First-principles data

Within PBEsol on HSE06 geometries, Ga on Al's site next to Ga on Al's site in alpha-Al2O3 in R-3c (charge +1, spin 1/2, about C1 symmetry, nucleus: Al with 6 O at 1.84 to 1.96 Å, 1.91 Å from the atom with the most spin) is found to have a quadrupole coupling eQVzz/h of ²⁷Al of -2.13 MHz and a net spin on the atom (in its Voronoi cell) of -0.003 electrons.

Al-site Ti neighboring Al-site Mg in AlN (charge +1, spin 1/2, about Cs symmetry, nucleus: Al with 4 N at 1.87 to 1.91 Å, 1.91 Å from the atom with the most spin, mean of 2 alike) was studied in DD-PBE0 on HSE06 geometries, where its quadrupole coupling eQVzz/h of ²⁷Al equals 5.80 MHz and its net spin on the atom (in its Voronoi cell) equals -0.004 electrons.